Simulation summary

SiH2Me2 adsorbed on hydroxylated α-Al2O3(0001), with 15.3 bridging OH per nm², coverage 0.73 per nm², intact by r2SCAN+rVV10 => E_def(surface) 0.01 eV, deformation energy of the adsorbate 0.01 eV, interaction term of the adsorption energy, with adsorbate and surface in their deformed geometries -0.43 eV, nonlocal vdW term of the adsorption energy -0.24 eV
atomic F adsorbed on α-cristobalite SiO2(101) with 4.9 Si-CH3 per nm², coverage 0.61 per nm² by r2SCAN+rVV10 (remark: at best metastable, as a reacted form is lower in r2SCAN+rVV10; a bond of the surface opens) => E_def(surface) 6.56 eV, interaction term of the adsorption energy, with adsorbate and surface in their deformed geometries -7.38 eV, nonlocal vdW term of the adsorption energy -0.04 eV, ΔZPE of adsorption 0.07 eV, ω_max of the adsorbate (harmonic) 873 1/cm
Hf(NEtMe)4 adsorbed on fluorinated monoclinic HfO2(-111), with 18.3 F per nm², coverage 0.76 per nm², intact by r2SCAN+rVV10 (remark: the surface is metastable, as it has a lower form; a bond of the surface opens) => E_def(surface) 2.47 eV, deformation energy of the adsorbate 1.30 eV, interaction term of the adsorption energy, with adsorbate and surface in their deformed geometries -5.35 eV, nonlocal vdW term of the adsorption energy -0.54 eV
trimethyl(pyrrolidino)silane adsorbed on Si(100)-(2×1), with one H on each dimer atom, coverage 0.85 per nm², intact by r2SCAN+rVV10 => E_def(surface) 0.01 eV, deformation energy of the adsorbate 0.01 eV, interaction term of the adsorption energy, with adsorbate and surface in their deformed geometries -0.51 eV, nonlocal vdW term of the adsorption energy -0.39 eV